Relaxed structures from a DFT study of interstitial Li at the As core of the 30° Shockley partial in GaAs (F-43m)

They can include metastable forms and reference structures, such as a clean host or a free molecule. Learned potentials proposed many of the starting structures, and made any amorphous part.

The host after the guest has left (288 As and 288 Ga atoms), relaxed in r2SCAN:
576
Lattice="21.4436 -19.6645 0.9696 20.3312 19.6645 -0.8532 0 0 16.0337" pbc="T T T"
As 12.508 9.42 -0.351
Ga 28.735 10.209 -0.297
As 17.199 6.128 -0.183
Ga 26.465 6.917 -0.204
As 19.498 9.385 -0.156
As 26.436 9.368 -0.207
Ga 14.843 10.221 -0.224
As 14.868 12.681 -0.192
Ga 24.216 3.653 -0.1
As 24.156 6.105 -0.149
Ga 19.521 6.93 -0.148
Ga 21.816 10.191 -0.149
As 21.822 12.648 -0.107
Ga 17.2 13.485 -0.115
Ga 24.136 13.457 -0.137
As 17.264 15.941 -0.021
As 24.178 15.917 -0.05
Ga 19.592 16.766 0.014
Ga 12.908 -2.894 0.19
Ga 26.856 -2.864 0.236
As 10.625 -3.726 0.344
As 29.305 -6.926 0.413
Ga 10.681 -6.176 0.395
As 31.658 -3.576 0.403
Ga 31.636 -6.056 0.504
As 8.39 -7.021 0.58
Ga 6.183 -3.014 0.672
Ga 34.02 -2.802 0.876
As 6.591 -0.614 0.995
As 41.225 -0.435 1.163
Ga 4.176 0.396 1.177
Ga 38.944 0.419 1.198
As 34.204 -0.364 1.305
As 4.32 2.849 1.306
Ga 6.692 3.578 1.47
Ga 34.509 3.747 1.518
As 6.698 6.073 1.48
As 34.539 6.19 1.538
Ga 9.014 6.946 1.584
Ga 11.344 10.271 1.626
As 11.366 2.846 1.692
As 32.21 2.983 1.683
As 13.685 6.128 1.724
Ga 29.919 6.973 1.666
As 29.902 9.409 1.677
Ga 11.459 0.4 1.84
Ga 13.721 3.663 1.786
As 27.629 6.116 1.792
Ga 16.018 6.938 1.805
As 16.008 9.398 1.792
Ga 18.335 10.203 1.847
Ga 25.269 10.159 1.808
As 25.25 12.601 1.849
As 18.427 2.85 1.895
As 25.38 2.841 1.91
Ga 20.741 3.656 1.913
Ga 27.682 3.662 1.852
As 20.681 6.107 1.863
Ga 22.994 6.911 1.856
As 22.96 9.36 1.851
As 18.352 12.662 1.889
Ga 20.674 13.471 1.908
As 9.036 -0.615 1.989
As 16.243 -0.42 1.994
As 23.193 -0.432 2.032
As 30.056 -0.409 1.955
Ga 18.546 0.4 2.006
Ga 25.502 0.389 2.003
As 20.728 15.93 1.999
Ga 23.046 16.749 1.988
Ga 16.376 -2.873 2.143
As 18.757 -16.784 2.233
Ga 21.073 -15.958 2.219
As 18.782 -6.954 2.25
Ga 21.097 -6.147 2.249
As 14.082 -3.699 2.194
As 21.025 -3.693 2.164
Ga 23.342 -2.883 2.182
As 21.128 -13.504 2.28
Ga 16.513 -12.669 2.319
Ga 23.448 -12.687 2.311
As 16.506 -10.218 2.322
As 23.465 -10.231 2.313
Ga 18.817 -9.408 2.29
As 25.775 -6.961 2.319
Ga 14.143 -6.153 2.287
As 28.055 -3.677 2.285
Ga 30.379 -2.82 2.326
Ga 11.875 -9.433 2.412
Ga 25.79 -9.417 2.371
As 11.847 -6.986 2.384
Ga 28.1 -6.131 2.388
Ga 9.433 -3.004 2.382
Ga 32.192 0.643 2.386
As 30.466 -10.244 2.501
As 32.807 -6.92 2.545
Ga 7.219 -6.28 2.617
As 7.191 -3.859 2.698
Ga 35.151 -6.141 2.771
As 35.211 -3.684 2.861
Ga 37.57 -2.885 2.965
As 2.872 -0.449 3.053
Ga 0.587 0.423 3.062
As 37.833 -0.435 3.198
Ga 35.542 0.368 3.281
As 35.643 2.857 3.474
As 7.911 2.805 3.557
As 10.205 6.143 3.619
Ga 33.383 7.006 3.554
Ga 10.212 3.683 3.679
Ga 31.097 3.836 3.693
As 31.062 6.25 3.678
Ga 12.526 6.974 3.707
As 12.519 9.439 3.657
Ga 28.746 10.172 3.707
As 14.914 2.857 3.822
As 28.85 2.852 3.844
As 17.191 6.12 3.824
Ga 26.468 6.92 3.804
As 26.436 9.367 3.801
Ga 14.85 10.238 3.785
As 14.869 12.698 3.818
As 12.679 -0.436 3.908
Ga 15.011 0.404 3.934
As 21.908 2.838 3.928
Ga 24.215 3.65 3.909
Ga 17.243 3.665 3.876
As 24.16 6.102 3.858
Ga 19.515 6.924 3.859
As 19.493 9.38 3.853
Ga 21.81 10.186 3.861
As 21.814 12.642 3.903
Ga 24.127 13.444 3.873
Ga 17.203 13.496 3.898
As 19.714 -0.424 4.026
As 26.625 -0.429 4.049
Ga 8.225 0.371 3.992
Ga 22.024 0.387 4.026
Ga 28.915 0.373 3.976
As 24.154 15.9 3.962
As 17.267 15.953 3.999
Ga 19.601 16.779 4.026
As 22.226 -16.785 4.215
Ga 17.614 -6.138 4.248
As 17.541 -3.685 4.163
As 24.527 -3.702 4.213
Ga 12.905 -2.882 4.178
Ga 19.849 -2.876 4.153
Ga 17.607 -15.965 4.257
Ga 24.561 -15.965 4.26
As 17.659 -13.506 4.31
As 24.618 -13.508 4.314
Ga 19.972 -12.69 4.292
As 19.977 -10.233 4.296
Ga 15.345 -9.404 4.331
Ga 22.296 -9.422 4.311
As 15.308 -6.954 4.292
As 22.269 -6.966 4.268
Ga 24.591 -6.156 4.306
As 10.648 -3.764 4.349
Ga 26.846 -2.871 4.252
Ga 26.954 -12.701 4.404
As 13.039 -10.215 4.409
As 26.972 -10.235 4.388
As 29.308 -6.926 4.418
Ga 10.687 -6.209 4.402
As 31.671 -3.578 4.407
Ga 29.3 -9.398 4.479
Ga 31.64 -6.059 4.51
As 8.403 -7.06 4.58
Ga 6.111 -2.922 4.737
Ga 34.054 -2.842 4.87
Ga 32.265 0.641 4.87
As 6.193 -0.466 4.994
Ga 3.986 0.452 5.064
As 41.261 -0.425 5.205
As 34.393 -0.429 5.299
Ga 38.944 0.411 5.252
As 4.286 2.891 5.291
Ga 6.648 3.71 5.446
Ga 34.525 3.753 5.49
As 6.67 6.159 5.463
As 34.545 6.195 5.535
As 32.244 2.966 5.643
Ga 9.01 6.961 5.59
Ga 11.345 10.273 5.637
As 11.442 2.861 5.712
As 13.706 6.153 5.735
Ga 29.915 6.982 5.712
As 29.899 9.416 5.709
Ga 13.752 3.699 5.805
Ga 27.676 3.666 5.832
As 27.626 6.119 5.802
Ga 16.031 6.954 5.816
As 16.016 9.409 5.799
Ga 25.277 10.172 5.818
As 30.242 -0.355 5.948
As 18.418 2.848 5.901
As 25.377 2.841 5.919
Ga 20.737 3.653 5.921
As 20.68 6.106 5.87
Ga 22.996 6.913 5.862
As 22.966 9.366 5.858
Ga 18.341 10.21 5.855
As 25.271 12.622 5.855
As 18.359 12.666 5.896
Ga 20.679 13.479 5.918
As 9.443 -0.469 6.021
As 16.193 -0.416 5.982
Ga 11.668 0.426 5.957
Ga 18.516 0.396 6
Ga 25.474 0.389 6.038
As 20.738 15.939 6.012
Ga 23.058 16.765 5.995
As 23.179 -0.435 6.053
As 18.757 -16.788 6.249
Ga 21.077 -15.967 6.237
As 14.066 -3.692 6.199
As 21.025 -3.693 6.174
Ga 16.362 -2.867 6.151
Ga 23.339 -2.884 6.192
As 21.133 -13.51 6.294
Ga 16.516 -12.665 6.322
Ga 23.46 -12.701 6.326
As 16.507 -10.216 6.328
As 23.471 -10.24 6.324
Ga 18.817 -9.407 6.297
As 18.782 -6.954 6.258
As 25.786 -6.966 6.33
Ga 14.138 -6.148 6.293
Ga 21.095 -6.146 6.258
As 28.076 -3.661 6.29
Ga 9.499 -2.912 6.338
Ga 30.406 -2.785 6.325
Ga 11.874 -9.433 6.43
Ga 25.8 -9.43 6.385
As 11.844 -6.987 6.404
Ga 28.11 -6.121 6.394
As 30.466 -10.234 6.512
As 32.805 -6.919 6.556
Ga 7.25 -6.261 6.597
As 7.263 -3.83 6.645
Ga 35.147 -6.14 6.79
As 35.195 -3.683 6.894
Ga 37.548 -2.875 6.98
Ga 7.418 0.379 7.02
As 2.991 -0.443 7.112
Ga 0.67 0.409 7.126
As 37.738 -0.415 7.229
Ga 35.437 0.45 7.35
As 7.794 2.807 7.438
As 35.621 2.908 7.49
Ga 10.163 3.617 7.642
As 10.171 6.099 7.619
Ga 33.385 6.981 7.561
Ga 31.099 3.708 7.682
As 31.085 6.158 7.677
Ga 12.501 6.948 7.712
As 12.508 9.42 7.666
Ga 28.735 10.209 7.72
As 14.932 2.863 7.836
As 28.822 2.872 7.844
As 17.199 6.128 7.834
Ga 26.465 6.918 7.813
As 26.436 9.368 7.81
Ga 14.843 10.221 7.793
As 14.868 12.68 7.825
Ga 28.997 0.429 7.915
As 21.908 2.837 7.937
Ga 17.253 3.674 7.892
Ga 24.216 3.653 7.917
As 24.156 6.105 7.867
Ga 19.521 6.93 7.869
As 19.498 9.385 7.861
Ga 21.816 10.191 7.868
As 21.823 12.648 7.91
Ga 17.2 13.485 7.902
Ga 24.136 13.457 7.88
As 12.777 -0.438 7.985
As 19.695 -0.425 8.027
As 26.691 -0.418 8.03
Ga 15.074 0.414 7.999
Ga 22.005 0.385 8.035
As 17.264 15.941 7.995
As 24.178 15.917 7.967
Ga 19.592 16.767 8.03
As 22.244 -16.791 8.234
As 17.538 -3.688 8.165
As 24.534 -3.694 8.218
Ga 12.908 -2.894 8.206
Ga 19.845 -2.876 8.16
Ga 17.604 -15.956 8.267
Ga 24.579 -15.976 8.275
As 17.655 -13.499 8.318
As 24.628 -13.518 8.343
Ga 19.968 -12.684 8.298
As 19.977 -10.228 8.303
Ga 15.342 -9.411 8.338
Ga 22.296 -9.417 8.316
As 15.305 -6.958 8.297
As 22.272 -6.961 8.274
Ga 17.611 -6.142 8.255
Ga 24.595 -6.149 8.309
Ga 26.856 -2.864 8.252
Ga 26.966 -12.721 8.446
As 13.039 -10.236 8.417
As 26.976 -10.249 8.414
As 29.305 -6.926 8.43
Ga 10.681 -6.176 8.412
As 10.625 -3.726 8.361
As 31.658 -3.576 8.419
Ga 29.299 -9.397 8.492
Ga 31.636 -6.056 8.521
As 8.391 -7.021 8.597
Ga 6.183 -3.014 8.689
Ga 34.02 -2.802 8.892
As 6.59 -0.613 9.012
As 41.224 -0.435 9.18
Ga 4.175 0.396 9.194
Ga 38.944 0.419 9.215
As 34.204 -0.364 9.322
As 4.32 2.849 9.323
Ga 6.692 3.578 9.486
Ga 34.509 3.747 9.535
As 6.698 6.073 9.497
As 34.539 6.191 9.555
Ga 9.014 6.946 9.601
Ga 11.344 10.271 9.643
As 11.366 2.846 9.709
As 32.21 2.983 9.699
As 13.685 6.128 9.74
Ga 29.919 6.973 9.682
As 29.902 9.409 9.694
Ga 13.721 3.663 9.803
As 27.629 6.116 9.809
Ga 16.018 6.938 9.822
As 16.008 9.398 9.809
Ga 25.269 10.159 9.825
Ga 11.46 0.401 9.857
As 18.427 2.85 9.912
As 25.38 2.841 9.926
Ga 20.741 3.656 9.93
Ga 27.682 3.662 9.869
As 20.681 6.107 9.88
Ga 22.994 6.911 9.873
As 22.96 9.36 9.868
Ga 18.335 10.203 9.863
As 25.25 12.601 9.866
As 18.352 12.662 9.906
Ga 20.674 13.471 9.925
As 9.035 -0.614 10.004
As 16.243 -0.42 10.011
As 23.194 -0.432 10.049
As 30.056 -0.409 9.971
Ga 18.546 0.4 10.023
Ga 25.502 0.389 10.02
As 20.728 15.93 10.016
Ga 23.046 16.749 10.005
Ga 21.073 -15.958 10.236
As 14.083 -3.699 10.211
As 21.025 -3.693 10.181
Ga 16.376 -2.873 10.16
Ga 23.342 -2.883 10.199
As 18.757 -16.784 10.25
As 21.128 -13.504 10.297
Ga 16.513 -12.669 10.336
Ga 23.448 -12.687 10.328
As 16.506 -10.218 10.338
As 23.465 -10.231 10.33
Ga 18.817 -9.408 10.307
As 18.782 -6.954 10.266
As 25.775 -6.961 10.336
Ga 14.143 -6.153 10.304
Ga 21.097 -6.147 10.266
As 28.055 -3.677 10.302
Ga 30.379 -2.82 10.343
Ga 11.875 -9.433 10.429
Ga 25.79 -9.417 10.388
As 11.847 -6.986 10.401
Ga 28.1 -6.131 10.404
Ga 9.433 -3.003 10.399
Ga 32.192 0.643 10.402
As 30.466 -10.244 10.518
As 32.807 -6.92 10.562
Ga 7.22 -6.28 10.634
As 7.191 -3.858 10.715
Ga 35.151 -6.141 10.788
As 35.211 -3.684 10.878
Ga 37.57 -2.885 10.982
As 2.872 -0.45 11.07
Ga 0.587 0.423 11.079
As 37.833 -0.435 11.215
Ga 35.542 0.368 11.298
As 35.643 2.857 11.491
As 7.911 2.805 11.574
As 10.204 6.143 11.636
Ga 33.383 7.006 11.571
Ga 10.212 3.683 11.696
Ga 31.097 3.836 11.71
As 31.062 6.25 11.694
Ga 12.526 6.974 11.723
As 12.519 9.439 11.674
Ga 28.746 10.172 11.724
As 14.914 2.857 11.838
As 17.191 6.121 11.841
Ga 26.468 6.92 11.821
As 26.436 9.367 11.818
Ga 14.85 10.238 11.801
As 14.869 12.698 11.835
As 12.68 -0.436 11.925
As 21.909 2.838 11.945
As 28.85 2.852 11.861
Ga 24.215 3.65 11.926
Ga 17.243 3.665 11.893
As 24.16 6.102 11.875
Ga 19.515 6.924 11.876
As 19.493 9.38 11.87
Ga 21.81 10.186 11.877
As 21.814 12.642 11.919
Ga 24.127 13.444 11.889
Ga 17.203 13.496 11.915
As 19.714 -0.424 12.043
Ga 8.225 0.371 12.008
Ga 15.011 0.404 11.951
Ga 22.024 0.387 12.043
Ga 28.915 0.373 11.993
As 24.153 15.9 11.979
As 17.267 15.953 12.016
Ga 19.601 16.779 12.043
As 26.625 -0.429 12.066
As 22.226 -16.785 12.232
As 17.541 -3.685 12.18
As 24.527 -3.702 12.23
Ga 12.906 -2.882 12.195
Ga 19.849 -2.876 12.17
Ga 17.607 -15.965 12.273
Ga 24.561 -15.965 12.277
As 17.659 -13.506 12.327
As 24.618 -13.508 12.33
Ga 19.972 -12.69 12.309
As 19.977 -10.233 12.313
Ga 15.345 -9.404 12.347
Ga 22.296 -9.422 12.328
As 15.308 -6.954 12.309
As 22.269 -6.966 12.285
Ga 24.591 -6.156 12.323
Ga 17.614 -6.138 12.265
Ga 26.846 -2.871 12.269
Ga 26.954 -12.701 12.42
As 13.039 -10.215 12.426
As 26.972 -10.235 12.404
As 29.308 -6.926 12.435
Ga 10.687 -6.209 12.419
As 10.648 -3.764 12.365
As 31.671 -3.578 12.424
Ga 29.3 -9.398 12.496
Ga 31.64 -6.059 12.527
As 8.403 -7.06 12.596
Ga 6.111 -2.922 12.754
Ga 34.054 -2.842 12.887
Ga 32.265 0.641 12.887
As 6.194 -0.466 13.011
Ga 3.986 0.452 13.081
As 41.26 -0.425 13.222
As 34.393 -0.429 13.315
Ga 38.944 0.411 13.269
As 4.286 2.891 13.308
Ga 6.649 3.71 13.463
Ga 34.525 3.753 13.507
As 6.67 6.16 13.48
As 34.545 6.195 13.552
Ga 9.01 6.961 13.607
As 11.443 2.861 13.728
As 32.244 2.966 13.659
Ga 29.915 6.982 13.729
As 29.899 9.416 13.726
Ga 11.345 10.273 13.654
Ga 13.752 3.699 13.822
Ga 27.676 3.666 13.849
As 27.626 6.119 13.819
As 13.706 6.153 13.752
Ga 16.031 6.954 13.833
As 16.016 9.409 13.815
Ga 25.277 10.172 13.835
As 18.418 2.848 13.918
As 25.377 2.841 13.936
Ga 20.737 3.653 13.938
As 20.68 6.106 13.887
Ga 22.995 6.913 13.879
As 22.966 9.366 13.875
Ga 18.341 10.21 13.872
As 25.27 12.622 13.872
As 18.359 12.666 13.913
Ga 20.679 13.479 13.935
As 9.443 -0.469 14.036
As 16.193 -0.416 13.999
As 30.242 -0.355 13.965
Ga 11.668 0.426 13.973
Ga 18.516 0.396 14.017
As 20.738 15.939 14.029
Ga 23.058 16.765 14.012
As 23.179 -0.435 14.07
Ga 25.474 0.389 14.055
As 14.066 -3.692 14.216
As 21.025 -3.693 14.191
Ga 16.363 -2.867 14.168
Ga 23.339 -2.884 14.209
As 18.757 -16.788 14.266
Ga 21.077 -15.967 14.254
As 21.133 -13.51 14.311
Ga 16.516 -12.665 14.339
Ga 23.46 -12.701 14.342
As 16.507 -10.216 14.345
As 23.471 -10.24 14.341
Ga 18.817 -9.407 14.314
As 18.782 -6.954 14.275
As 25.785 -6.966 14.346
Ga 14.138 -6.148 14.31
Ga 21.095 -6.146 14.275
As 28.076 -3.661 14.307
Ga 30.406 -2.785 14.341
Ga 11.874 -9.433 14.447
Ga 25.8 -9.43 14.402
As 11.844 -6.987 14.421
Ga 28.11 -6.121 14.411
Ga 9.498 -2.912 14.355
As 30.466 -10.234 14.529
As 32.805 -6.919 14.573
Ga 7.251 -6.261 14.614
As 7.263 -3.83 14.661
Ga 35.147 -6.14 14.806
As 35.195 -3.683 14.911
Ga 37.548 -2.875 14.997
Ga 7.419 0.379 15.036
As 2.991 -0.443 15.129
Ga 0.67 0.409 15.143
As 37.738 -0.415 15.246
Ga 35.437 0.45 15.367
As 7.794 2.807 15.455
As 35.622 2.908 15.507
As 10.171 6.099 15.636
Ga 33.385 6.981 15.578
Ga 10.163 3.617 15.659
Ga 31.099 3.708 15.699
As 31.085 6.158 15.694
Ga 12.501 6.948 15.729
Ga 28.997 0.429 15.932
As 14.932 2.863 15.853
As 28.822 2.871 15.861
Ga 17.253 3.674 15.909
As 12.777 -0.438 16.002
As 19.695 -0.425 16.044
As 26.691 -0.418 16.047
Ga 15.074 0.414 16.015
As 21.907 2.837 15.954
Ga 22.005 0.385 16.052
As 17.538 -3.688 16.182
As 24.534 -3.694 16.235
Ga 19.845 -2.876 16.177
As 22.244 -16.791 16.251
Ga 17.604 -15.956 16.284
Ga 24.58 -15.976 16.292
As 17.655 -13.499 16.334
Ga 19.968 -12.684 16.315
As 19.977 -10.228 16.32
Ga 22.296 -9.417 16.333
As 15.305 -6.958 16.314
As 22.272 -6.961 16.29
Ga 17.611 -6.142 16.272
Ga 24.595 -6.149 16.326
As 24.628 -13.518 16.359
As 13.039 -10.236 16.434
As 26.976 -10.249 16.431
Ga 15.342 -9.411 16.355
Ga 26.966 -12.721 16.463
Ga 29.299 -9.397 16.509
